Computed values

HSE06 hybrid DFT gives the (10-10) surface of Pd2Au3CuSn6 [P-3m1] (3.6 Å film) a computed VBM–CBM gap of 0.00 eV.

HSE06 hybrid DFT gives La3BiO3 [C2/m] a computed VBM–CBM gap of 1.15 eV.